First-principles data

[DFT-r2SCAN] CuMgP (P4/nmm): bulk modulus = 100 GPa
[DFT-r2SCAN] CaAl2SiN4 (Pmn21): bulk modulus = 179 GPa
[DFT-r2SCAN] BaMg₂Sr₆ (C2/m): bulk modulus = 13 GPa
[DFT-r2SCAN] CrGaMn₂ (Fm3̄m): bulk modulus = 94 GPa
[DFT-r2SCAN] Co₃Pt (Pmmn): bulk modulus = 232 GPa
[DFT-r2SCAN] BaIn₂Mg₅ (Immm): bulk modulus = 36 GPa
[r²SCAN+U] CoO₉Sr₃Ti₂ (P3̄m1): bulk modulus = 185 GPa
[DFT-r2SCAN] ordered Sr₀.₅Ca₂.₅Zn₂ (P4/mmm): bulk modulus = 28 GPa